Task: estimate the r2SCAN on HSE06 geometries result for the point defect N(i) in ZrHfO4 (Pc) (polar orthorhombic phase, Hf and Zr in alternate (001) planes, charge -2, spin 1/2, about C1 symmetry, nucleus: O with 2 Zr at 2.03 to 2.61 Å and 2 Hf at 2.08 to 2.15 Å, 2.55 Å from the atom with the most spin) (remark: this charge is never the stable one; the sign means little, as η is near 1).
Answer: ¹⁷O C_Q 0.53 MHz

Q: What does r2SCAN on HSE06 geometries give for the (C(Si) + N(O)) complex in low quartz (SiO2) (charge 0, spin 1/2, about C1 symmetry, nucleus: O with 2 Si at 1.61 Å, 2.74 Å from the atom with the most spin)?
A: The ¹⁷O C_Q is -5.17 MHz and the Voronoi spin population of the atom is 0.031 electrons.

Q: What does r2SCAN on HSE06 geometries give for Si on Al's site next to a vacancy of O in α-Al2O3 (R-3c) (charge -2, spin 1/2, about C1 symmetry, nucleus: O with 3 Al at 1.78 to 1.85 Å, 2.37 Å from the atom with the most spin) (remark: the sign means little, as η is near 1)?
A: The ¹⁷O C_Q is -2.15 MHz.

Task: estimate the r2SCAN on HSE06 geometries result for the point defect O(i) in monoclinic ZrO2 (P21/c) (charge +1, spin 1/2, about C1 symmetry, nucleus: O with 3 Zr at 2.07 to 2.15 Å and 1 O at 2.24 Å, 2.24 Å from the atom with the most spin) (remark: this charge is never the stable one).
Answer: ¹⁷O C_Q -1.99 MHz and Voronoi spin population of the atom 0.180 electrons

Task: estimate the r2SCAN on HSE06 geometries result for the (C(O) + H(i)) complex in monoclinic HfO2 (P21/c) (charge 0, spin 1/2, on the O site with 3 Hf at a mean 2.08 Å, about C1 symmetry, nucleus: O with 4 Hf at 2.12 to 2.25 Å, 2.62 Å from the atom with the most spin) (remark: this charge is never the stable one).
Answer: ¹⁷O C_Q -0.70 MHz and Voronoi spin population of the atom 0.023 electrons

Q: What does DD-PBE0 on HSE06 geometries give for the (Ga(Zn) + Vac(Zn)) complex in ZnGaInO4 (P2/m) (Ga and Zn ordered in rows, charge 0, spin 1/2, about Cs symmetry, nucleus: O with 1 Zn at 2.02 Å and 3 In at 2.15 to 2.19 Å, 2.71 Å from the atom with the most spin) (remark: this charge is never the stable one; the sign means little, as η is near 1)?
A: The ¹⁷O C_Q is 1.01 MHz.

Q: What does r2SCAN on HSE06 geometries give for the (F(O) + Vac(Ga)) complex in beta-Ga2O3 (charge -1, spin 1/2, on the Ga site with 4 O at a mean 1.84 Å and the O site with 3 Ga at a mean 1.91 Å, about Cs symmetry, nucleus: O with 2 Ga at 1.97 to 1.98 Å, with the most spin)?
A: The ¹⁷O C_Q is -13.7 MHz and the Voronoi spin population of the atom is 0.886 electrons.

Task: estimate the r2SCAN on HSE06 geometries result for the point defect O(P) in InP (charge 0, spin 1/2, about Td symmetry, nucleus: O with 4 In at 2.30 to 2.32 Å, part of the defect and with the most spin).
Answer: ¹⁷O C_Q 0.00 MHz and Voronoi spin population of the atom 0.091 electrons

Q: What does r2SCAN on HSE06 geometries give for the point defect Cu(Ti) in anatase TiO2 (charge +1, spin 2, about Cs symmetry, nucleus: O with 3 Ti at 1.90 to 2.04 Å, 3.87 Å from the atom with the most spin, mean of 2 alike) (remark: a lower, rearranged state exists)?
A: The ¹⁷O C_Q is 1.24 MHz and the Voronoi spin population of the atom is 0.066 electrons.

Task: estimate the r2SCAN on HSE06 geometries result for the point defect Cu(In) in bixbyite In2O3 (Ia-3) (charge 0, spin 1, on the In site with 6 O at a mean 2.18 Å, about S6 symmetry, nucleus: O with 1 Cu at 2.06 Å and 3 In at 2.16 to 2.22 Å, 2.06 Å from the atom with the most spin, mean of 6 alike).
Answer: ¹⁷O C_Q -3.00 MHz and Voronoi spin population of the atom 0.154 electrons

Q: What does r2SCAN on HSE06 geometries give for the point defect Vac(Ge) in alpha-quartz GeO2 (P3121) (charge -1, spin 1/2, about C1 symmetry, nucleus: O with 1 Ge at 1.77 Å, with the most spin) (remark: this charge is never the stable one)?
A: The ¹⁷O C_Q is -14.5 MHz and the Voronoi spin population of the atom is 0.944 electrons.

Q: What does r2SCAN on HSE06 geometries give for the point defect Vac(Mg) in MgO (charge 0, spin 1, about D4h symmetry, nucleus: O with 5 Mg at 2.14 to 2.23 Å, with the most spin, mean of 2 alike) (remark: HSE06, which gave the structure, may spread the hole too far)?
A: The ¹⁷O C_Q is -11.1 MHz and the Voronoi spin population of the atom is 0.609 electrons.

Task: estimate the r2SCAN on HSE06 geometries result for the point defect As(O) in ZnO (charge +1, spin 1, about C1 symmetry, nucleus: O with 4 Zn at 1.94 to 1.99 Å, 3.3 Å from the atom with the most spin).
Answer: ¹⁷O C_Q -0.73 MHz and Voronoi spin population of the atom 0.068 electrons

Q: What does r2SCAN on HSE06 geometries give for the point defect C(La) in A-La2O3 (charge +3, spin 1, about C1 symmetry, nucleus: O with 5 La at 2.70 to 2.79 Å and 2 O at 2.94 to 2.99 Å, with the most spin) (remark: a lower, rearranged state exists; not fully relaxed)?
A: The ¹⁷O C_Q is -14.7 MHz and the Voronoi spin population of the atom is 0.827 electrons.